DFT results

Task: estimate the SG4 result for D022 VNi3 (applied [100]–[001] shear of +3.38%) (remark: without LO-TO splitting).
Answer: highest zone-center phonon 281 cm⁻¹

Task: estimate the PET-OMat-S (machine-learned potential) result for W2Ta2C3 (C2/m) (remark: without LO-TO splitting).
Answer: highest zone-center phonon 714 cm⁻¹

Q: What does r2SCAN meta-GGA give for SrFe2PAs (I4mm, tetragonal) (remark: without LO-TO splitting)?
A: The highest zone-center phonon is 420 cm⁻¹.

Q: What does rVV10 give for MgVI4 (R-3m) (+2.4% uniaxial strain along [11-20]) (remark: without LO-TO splitting)?
A: The highest zone-center phonon is 263 cm⁻¹.

Q: What does r2SCAN meta-GGA give for LaYCo (Immm, orthorhombic) (ε_[100] = +1.6%, uniaxial) (remark: without LO-TO splitting)?
A: The highest zone-center phonon is 179 cm⁻¹.

Task: estimate the r²SCAN+D3(BJ) result for magnesium scandium selenide (R-3m, rhombohedral) (remark: without LO-TO splitting).
Answer: highest zone-center phonon 365 cm⁻¹

Q: What does HSE06 hybrid DFT give for AlB2-type yttrium diboride (P6/mmm, hexagonal) (remark: without LO-TO splitting)?
A: The highest zone-center phonon is 693 cm⁻¹.

Task: estimate the GGA-PBEsol result for Fe3GaAl2 (P4/mmm, tetragonal) (remark: without LO-TO splitting).
Answer: highest zone-center phonon 345 cm⁻¹

Task: estimate the DFT-LDA result for Sr2OPo (P4/nmm, tetragonal) (remark: without LO-TO splitting).
Answer: highest zone-center phonon 411 cm⁻¹

Q: What does r2SCAN meta-GGA give for SnGe3C8 (P3m1) (remark: without LO-TO splitting)?
A: The highest zone-center phonon is 1187 cm⁻¹.

Q: What does PET-MAD-S 1.6 (machine-learned potential) give for Ag2Cu3Al2 (C2/m) (remark: without LO-TO splitting)?
A: The highest zone-center phonon is 283 cm⁻¹.

Q: What does r²SCAN+D3(BJ)-ATM give for Cd2ZrO4 (Pbam, orthorhombic) (remark: without LO-TO splitting)?
A: The highest zone-center phonon is 646 cm⁻¹.

Q: What does GGA-PBEsol give for SrAu2 (Fd-3m, cubic) (remark: without LO-TO splitting)?
A: The highest zone-center phonon is 162 cm⁻¹.

Q: What does SevenNet-l3i5 (machine-learned potential) give for Sn2CSi (P-6m2, hexagonal) (remark: without LO-TO splitting)?
A: The highest zone-center phonon is 449 cm⁻¹.

Q: What does GGA-PBEsol give for Sc2RuAl (P4/mmm, tetragonal) (P = 1.5 GPa) (remark: without LO-TO splitting)?
A: The highest zone-center phonon is 304 cm⁻¹.

Q: What does r²SCAN+D3(BJ)-ATM give for cadmium cyanamide (R-3m, rhombohedral) (remark: without LO-TO splitting)?
A: The highest zone-center phonon is 2049 cm⁻¹.

Task: estimate the rVV10 result for Hf2S2SeTe (P3m1, trigonal) (keeping the Ti2S2SeTe lattice) (remark: without LO-TO splitting).
Answer: highest zone-center phonon 337 cm⁻¹

Task: estimate the r2SCAN meta-GGA result for Sc2AlHg (Fm-3m) (remark: without LO-TO splitting).
Answer: highest zone-center phonon 260 cm⁻¹

Task: estimate the GGA-PBEsol result for BaAsH (P21/m) (remark: without LO-TO splitting).
Answer: highest zone-center phonon 1873 cm⁻¹

Task: estimate the PET-OMAD-S+D3(BJ) (machine-learned potential) result for KNaTeBr4Cl2 (C2, monoclinic) (remark: doubtful: it relaxed to a cell whose proportions differ from the given one's by over 8%; without LO-TO splitting).
Answer: highest zone-center phonon 254 cm⁻¹

Task: estimate the r2SCAN meta-GGA result for B19 VPt (uniaxial [001] strain of +4.5%, laterally clamped) (remark: without LO-TO splitting).
Answer: highest zone-center phonon 218 cm⁻¹

Task: estimate the r2SCAN meta-GGA result for Ca2MgO3 (Immm, orthorhombic) (P = 3 GPa) (remark: without LO-TO splitting).
Answer: highest zone-center phonon 492 cm⁻¹

Q: What does r2SCAN meta-GGA give for Be5STe4 (R3m, rhombohedral) (+2% biaxial strain in (10-10), no Poisson relaxation) (remark: without LO-TO splitting)?
A: The highest zone-center phonon is 558 cm⁻¹.

Q: What does GFN1-xTB (tight binding) give for InGa4PAs4 (R3m, rhombohedral) (remark: without LO-TO splitting)?
A: The highest zone-center phonon is 325 cm⁻¹.